First-principles data

We ran DFT-r2SCAN on trisodium phosphate (Na3PO4) (No. 31) and found that its calculated minimum direct band gap is 4.64 eV. We ran DFT-HSE06 on Ga7Te10 (No. 155) and found that its calculated minimum direct band gap is 1.61 eV, its calculated band gap with SOC is 1.45 eV and its calculated smallest same-k valence-to-conduction gap with SOC is 1.55 eV.